Simulation summary

Ag2InGaSe2Te2 (space group C2, monoclinic), Br_Se, 1 in 8 by HSE06 hybrid DFT → computed maximum gap around the Fermi energy 0.936 eV, computed energy separation between the highest filled and lowest empty states 0.000 eV
Ta2O5 (space group Pbam) by HSE06@PBE → computed maximum gap around the Fermi energy 4.868 eV, computed energy separation between the highest filled and lowest empty states 4.868 eV [lab value: Ta2O5 (phase not stated): band gap = 4.2 eV (300 K)]
YLu2ScO6 (space group R3, rhombohedral), S_O (site 1 of 2), 1 in 24 by DD-RSH-CAM → computed maximum gap around the Fermi energy 6.473 eV, computed energy separation between the highest filled and lowest empty states 6.473 eV
In4PAsSb2 (space group P-4m2, tetragonal) by HSE06 hybrid DFT → computed maximum gap around the Fermi energy 0.211 eV, computed energy separation between the highest filled and lowest empty states 0.211 eV